First-principles data

Within DFT-LDA, anti-CdI2-type Ti₂O (101̄0) (7.7 Å thick film) (remark: doubtful: it includes the strain energy of another functional's geometry) is found to have a surface energy σ of 3.0 J m-2.
Within PET-MAD-S 1.6+D3(BJ) (machine-learned potential), chalcopyrite CuGaSe₂ (110) (I4̄2d) (5.9 Å thick film) is found to have a surface energy σ of 0.6 J m-2.